Calculated properties

## V3Ni9Cu4 in P21/m, #11
r²SCAN results
shear modulus: 91 GPa
elastic modulus: 239 GPa

## (11-20) Rh2CuGa4 surface in R-3m, #166
r²SCAN results
surface energy: 1.17 J/m^2

## Pb2ThO4 in P42/mbc, #135
r2SCAN+U results
formation energy per atom: -2.42 eV/atom

## SrGeSF in R-3m, #166
r²SCAN results
calculated density: 3.90 g/cm^3
energy above the convex hull of competing phases: 73 meV per atom
cohesion energy: 4.61 eV/atom

## OsIrSiP7 in P1
r²SCAN results
shear modulus: 119 GPa
elastic modulus: 288 GPa

## Cs6AgI5 in P-3m1, #164, interstitial H (H_i)
r2SCAN+rVV10, against HSE06's band edges results
E_C − E_D: 1.46 eV
defect acceptor level above the valence band edge: 2.34 eV
deepest defect energy level (above the VBM or below the CBM, whichever is closer): 1.45 eV

## NiCo2MnNb2O9 in P-3
r2SCAN+rVV10 results
volume per atom: 10.7 A^3/atom

## MoTcGe2Si2 in P21/c, #14
r²SCAN results
compression modulus: 190 GPa

## MnHf3Se7 in C2/m, #12
r2SCAN+rVV10 results
shear modulus: 27 GPa
elastic modulus: 67 GPa

## hexagonal lanthana
r²SCAN results
magnetization M: 0.00 μB per atom

## NbNCl2 in C2/m, #12
HSE06 results
calculated energy gap: 2.70 eV

## Y3PON4 in I4/mcm, #140
r²SCAN results
volume per atom: 11.9 A^3/atom

## magnesium antimonide (Mg3Sb2) in P-3m1, #164
r2SCANh results
magnetization M: 0.00 μB per atom

## Sr4La5In5Ta2O24 in P-1, #2
r²SCAN results
volume per atom: 14.2 A^3/atom

## Pb12Ti11TcO35Cl in P4mm, #99
r²SCAN results
maximum local moment m_max: 2.17 μ_B
saturation magnetization: 0.00 T
energetic preference for ferromagnetism over the lowest-lying alternative ordering: -6 meV per magnetic atom

## (100) CuPSe2 surface in C2/c, #15
r2SCAN+rVV10 results
surface energy: 0.16 J/m^2

## AcNi2Sb2 in P4/nmm, #129
r²SCAN results
calculated density: 9.21 g/cm^3
energy above the convex hull of competing phases: 0 meV per atom
cohesion energy: 4.29 eV/atom
density of states at the Fermi level: 0.47 per eV per atom

## Nd6O7Se2 in P2/m, #10
HSE06 results
remark: 4f levels left out
calculated energy gap: 2.74 eV

## Ba3(O2)4 in Pmma, #51
r²SCAN results
magnetization M: 0.00 μB per atom

## Y2Ti3O7S2 in Cmc21, #36
r²SCAN results
shear modulus: 53 GPa
elastic modulus: 136 GPa

## zinc silicon arsenide (ZnSiAs2) in C222, #21
r²SCAN results
volume per atom: 21.4 A^3/atom

## Hf3Bi2N2 in R-3m, (0001) surface
r²SCAN results
work function: 3.78 eV

## Sc2Ti2C3 in R-3m, #166
r²SCAN results
remark: the magnetic order is undecided
magnetization M: 0.00 μB per atom

## (20-1) α-strontium aluminate surface
r²SCAN results
surface energy: 1.45 J/m^2